La₅YAu₄Cd₂ in I4mm, lattice fixed to that of La₅YAu₄Zn₂; OFR2; D(E) averaged from about 0.4 eV below to about 0.4 eV above E_F: 0.898 states/eV per atom
TaNb₂VN₄ in P3m1; SCAN; D(E) averaged from about 0.2 eV below to about 0.2 eV above E_F: 0.099 states/eV per atom
BeAg₂TiS₄ in I-42m; SCAN (remark: doubtful: it includes the strain energy of another functional's geometry); ΔE_f: -0.86 eV/atom
HgZnSe₂ in P6₃mc; HISS; calculated E_gap: 1.09 eV